First-principles data

We ran r2SCAN on AuInSr (space group P-62m, No. 189) and found that its volume-normalised absorption cross-section of a small spherical particle in water over 400–700 nm is 27 μm²/μm³ and its volume-normalised absorption cross-section of a small spherical particle in water over 700–1350 nm is 5.3 μm²/μm³.
We ran r2SCAN on FeIrNiTa (space group Pmmm, No. 47) and found that its shear modulus μ is 126 GPa, its Young's modulus E is 323 GPa, its Poisson's ratio (μ) is 0.28, its D_calc is 15.2 g/cm3, its bulk modulus B is 246 GPa and its universal anisotropy index (5G_V/G_R + K_V/K_R − 6) is 0.76.
We ran r2SCAN + spin-orbit coupling on AgCaS4Ta (space group Cmcm, No. 63) and found that its valence-band spin splitting Δ_v is 0.00 meV, its valence-band linear Rashba/Dresselhaus spin-splitting coefficient is 0.00 eV Å, its conduction band spin-splitting energy is 0.00 meV and its spin-splitting parameter α of the conduction band is 0.00 eV Å.
When ClI2MnRb (space group P4/mmm, No. 123) is calculated with r2SCAN+U+rVV10, the E_form is -1.40 eV/atom.